We ran r²SCAN on double perovskite Ba₂CaOsO₆ and found that its reaction energy for O₂ evolution is 5.27 eV per molecule and its first-step weight loss due to O₂ release is 8.0 %.
We ran r²SCAN on cubic Ba₂CrNbO₆ (Fm3̄m) and found that its reaction energy for O₂ evolution is 9.29 eV per molecule and its first-step weight loss due to O₂ release is 4.7 %.
When orthorhombic Li₂NiO₂F (Immm) is calculated with r2SCAN+U (remark: the crystal is unstable), the reaction energy for O₂ evolution is 0.50 eV per molecule.
We ran r²SCAN on orthorhombic Ra₂OSe (Pmmn) (species: O2 Se) and found that its reaction energy for O₂ evolution is 10.11 eV per molecule, its first-step weight loss due to O₂ release is 2.9 %, its decomposition energy for Se(s) loss is 4.49 eV per Se atom and its mass fraction released as Se in the first step is 14.4 %.
When monoclinic NaAgO₂ (C2/c) is calculated with r²SCAN (remark: the crystal is unstable), the reaction energy for O₂ evolution is 0.54 eV per molecule.
When rhombohedral SZO (SrZrO₃) (R3̄c) is calculated with r²SCAN, the reaction energy for O₂ evolution is 11.92 eV per molecule and the first-step weight loss due to O₂ release is 18.8 %.
When triclinic Na₃BiCdO₅ (P1̄) is calculated with r²SCAN (remark: the crystal is unstable), the reaction energy for O₂ evolution is 1.53 eV per molecule.
When orthorhombic strontium plumbate (SrPbO₃) (Pnma) (species: O2, start: crystal) is calculated with GGA-PBE, the reaction energy for O₂ evolution is 1.14 eV per molecule and the first-step weight loss due to O₂ release is 2.3 %.
When tetragonal ordered Ba₁.₅Sr₀.₅LuBiO₆ (P4̄m2) is calculated with r²SCAN (remark: the crystal is unstable), the reaction energy for O₂ evolution is 2.41 eV per molecule.
We ran r²SCAN on Rb5IO6 (C2/m) and found that its reaction energy for O₂ evolution is 2.76 eV per molecule and its first-step weight loss due to O₂ release is 9.8 %.
We ran r2SCAN+U on monoclinic RbCr₃O₈ (C2/m) and found that its reaction energy for O₂ evolution is 1.21 eV per molecule and its first-step weight loss due to O₂ release is 9.7 %.
When orthorhombic potassium ferrate (K₂FeO₄) (Pnma) is calculated with r2SCAN+U, the reaction energy for O₂ evolution is 1.20 eV per molecule and the first-step weight loss due to O₂ release is 12.1 %.
When orthorhombic Rb₅TlO₄ (P2₁2₁2) is calculated with r²SCAN (remark: the crystal is unstable), the reaction energy for O₂ evolution is 3.84 eV per molecule.
We ran r²SCAN on rhombohedral AgLaO₂ (R3̄m) (species: O2) and found that its reaction energy for O₂ evolution is 1.44 eV per molecule and its first-step weight loss due to O₂ release is 2.9 %.
When SrPtO3 (Cmcm) is calculated with vdW-DF3-opt2, the reaction energy for O₂ evolution is 2.11 eV per molecule.
When orthorhombic LaAgO₃ (Pbcm) is calculated with r²SCAN, the reaction energy for O₂ evolution is 0.68 eV per molecule and the first-step weight loss due to O₂ release is 1.8 %.
We ran a search for the first decomposition (r2SCAN+U), in part estimated by learned potentials on monoclinic Cs₂KMnO₄ (P2₁/m) and found that its reaction energy for O₂ evolution is 5.76 eV per molecule and its first-step weight loss due to O₂ release is 3.8 %.
When RbK4IO6 (Cm) is calculated with r²SCAN (remark: the crystal is unstable), the reaction energy for O₂ evolution is 2.82 eV per molecule.
We ran r²SCAN on orthorhombic K₂RhO₃ (Cmcm) (remark: the crystal is unstable) and found that its reaction energy for O₂ evolution is -2.00 eV per molecule.
We ran r²SCAN on monoclinic Ag₂P₂O₇ (C2/m) (remark: the crystal is unstable) and found that its reaction energy for O₂ evolution is 0.20 eV per molecule.
When monoclinic Na₂Li₂PbO₄ (C2) is calculated with r²SCAN (remark: the crystal is unstable), the reaction energy for O₂ evolution is 2.82 eV per molecule.
When orthorhombic Rb₃Ag₂O₄ (Cmcm) is calculated with r²SCAN, the reaction energy for O₂ evolution is 1.23 eV per molecule and the first-step weight loss due to O₂ release is 3.0 %.
We ran r2SCAN+U on tetragonal BaNdFe₂O₅ (P4/mmm) (remark: the crystal is unstable) and found that its reaction energy for O₂ evolution is 5.69 eV per molecule.
We ran r²SCAN on tetragonal CsTl₂LaO₅ (P4/mmm) (remark: the crystal is unstable) and found that its reaction energy for O₂ evolution is 1.87 eV per molecule.